1. TaNbW2 [F-43m]: SevenNet-0 (machine-learned potential) average volume per atom 17.1 Å³ per atom
2. PX-phase lead titanium oxide, +1% (110) biaxial strain: DFT-PBEsol CBM effective mass 1.01 m_e
3. ordered Ba0.5Sr0.5TiO3 [I4mm, tetragonal]: DFT-PBE theoretical density 5.373 g/cc, average nearest-neighbor distance 2.076 angstrom
4. PbMgSSe [Pmm2, orthorhombic]: DFT (LDA) enthalpy of formation -0.72 eV atom⁻¹